Computed values

With LDA, we obtain for C1 Hf1 Zr2 [Cmmm, no. 65] an enthalpy of formation of -0.42 eV atom⁻¹.
With rVV10, we obtain for S3 Se3 V1 Zr2 [P3m1, no. 156] an enthalpy of formation of -1.23 eV atom⁻¹.
Calculations on K2 Se4 Tl1 V1 [I-42m, no. 121] (+1% uniaxial strain along [001]) with HSE06 yield an average volume per atom of 31.5 Å³/atom.
With HSE06+D3(BJ), we obtain for Hf2 S3 Se1 [P-3m1, no. 164] a calculated minimum direct band gap of 1.421 eV.